O6Sc3Y (P2_1/m) by r2SCANh -> calculated Eg (direct) 4.06 eV, density 4.64 g/cc, ΔE vs. competing phases 44 meV atom⁻¹
AgLa4Te3 (P2/c) by DFT-r2SCAN -> formation energy from the elements -1.41 eV per atom
FeMnO6Y2 (P2_1/c) by r2SCAN+U -> phonon mean free path at 50% cumulative lattice thermal conductivity at room temperature (BTE, r2SCAN+U) 28.6 nm, 4-phonon to total scattering rate ratio τ_4ph⁻¹/τ_tot⁻¹ for heat-carrying modes (phonon BTE, r2SCAN+U, 300 K) 7.0 %
BCuHg2S4 (I-4), (103) facet by DFT-r2SCAN -> γ_surf 0.36 J m-2
Ba3O2Cl (C2/m), (10-1) surface by DFT-r2SCAN -> γ_surf 0.29 J m-2
F5LiZn2 (Cmcm) by DFT-r2SCAN -> magnetization M 0.00 Bohr magnetons per atom
Si2Ta3 (P4/mbm) by DFT-r2SCAN -> formation energy from the elements -0.61 eV per atom
As2KNbO8 (P2_1/c), (001) facet by DFT-r2SCAN -> valence band maximum below the vacuum level 7.70 eV
Al4CaW2 (I4/mmm) by Eliashberg theory (on r2SCAN's linear response, with PBEsol's spin-orbit correction) -> electronic heat capacity coefficient calculated with r2SCAN, after any correction for spin-orbit interaction 10.53 mJ/(mol K²), Tc (anisotropic Eliashberg, r2SCAN, any SOC correction included) 0.0 K, EPC constant λ 0.29, superconducting transition temperature from isotropic Eliashberg theory 0.0 K, λep⟨(ħω)²⟩ in r²SCAN, including any correction for spin–orbit coupling 218 meV², ω_log (r2SCAN, with any SOC correction) 22.6 meV
Ag2Al2S3Te (C2) by G0W0 with spin-orbit coupling -> calculated band gap 2.88 eV
Y4Mg3Rh2 (P2/m) by r2SCAN+rVV10 -> shear modulus 25 GPa, Young's modulus of elasticity 65 GPa
Ba3LaO4 (C2/m), (31-1) facet by DFT-r2SCAN -> γ_surf 0.44 J m-2
PbFCl-type BaBrF by DFT-HSE06 -> κph(300 K) along a from HSE06 Boltzmann transport calculations 1.97 W/m·K, κph,b (300 K, HSE06 BTE) 1.97 W/m·K, lattice thermal conductivity along the c axis at room temperature (BTE, HSE06) 1.23 W/m·K, mean free path above which phonons carry half of the heat at room temperature (Boltzmann transport, HSE06) 8.9 nm, isotopically pure mean κL at room temperature (HSE06, BTE) 1.73 W/m·K, 4ph share of the total scattering rate of heat-carrying phonons at room temperature (HSE06 phonon BTE) 15.9 %
Ruddlesden-Popper Ca3O7Ti2 by DFT-r2SCAN -> formation energy from the elements -3.40 eV per atom; vs experiment: formation enthalpy = -3950.5 kJ/mol, or -3.412 eV/atom (298 K)
C5Nb5Ti (Cm), spin-orbit: if heavy by phonons alone in r2SCAN, at 300 K -> phonon-limited electrical resistivity at room temperature 28.91 micro-ohm cm, electron MFP at room temperature (r²SCAN, incl. SOC correction if any) 7.3 nm
CuO6Se2Sr (C2/c) by r2SCAN+U (remark: without scattering by spins) -> a-axis lattice thermal conductivity κ_lat at room temperature (r2SCAN+U, phonon BTE) 2.13 W/m·K, r2SCAN+U phonon thermal conductivity in the b direction at room temperature from the Boltzmann transport equation 3.57 W/m·K, κL along c at room temperature (r2SCAN+U, phonon BTE) 2.65 W/m·K, phonon thermal conductivity κph in the direction where it is highest, from the Boltzmann equation with r2SCAN+U at room temperature 3.57 W/m·K, average lattice thermal conductivity of the isotopically pure crystal at room temperature (BTE, r2SCAN+U) 2.79 W/m·K